GdAgGe (P-62m)
functional: rVV10
longitudinal acoustic velocity (v_L): 3.99 km s⁻¹
transverse sound velocity: 2.26 km s⁻¹
Θ_D: 267 K

hcp Cd (P63/mmc, hexagonal)
functional: rev-vdW-DF2
longitudinal acoustic velocity (v_L): 2.86 km s⁻¹
transverse sound velocity: 1.38 km s⁻¹
Θ_D: 163 K
observed: longitudinal speed of sound = 2.78 km/s (plate (bulk) velocity), transverse speed of sound = 1.5 km/s (polycrystal, 293 K), Debye temperature = 168 K (calorimetric, fitted to heat capacity curve)